First-principles data

compound & symmetry & system & theory & atomic volume [A^3/atom] \\
\hline
TiSi$_{5}$C$_{6}$ & P3m1, No. 156 & - & DFT (PBEsol) & 11 \\
ordered InSe$_{0.25}$S$_{0.75}$ & P$\bar{3}$m1, No. 164 & biaxially strained by +1% in the (0001) plane & PET-OMAD-S+D3(BJ) (machine-learned potential) & 26 \\
CdZn2S3 & P3m1 & +1.2% biaxial strain in the (0001) plane & Stillinger-Weber (force field) & 22 \\
Fe$_{2}$BiSbO$_{6}$ & Cm, No. 8 & - & vdW-DF & 15 \\